Computed values

1. tetragonal aluminum monoxycarbide (Al2CO) (I-42d): HSE06 computed electronic band gap 2.85 eV
2. BeO (Pm-3n), at 5 GPa: PBEsol+D3(BJ) computed electronic band gap 5.25 eV [lab value: BeO (P63mc) at ambient pressure: band gap = 10.59 eV (ground-state structure, not zinc-blende)]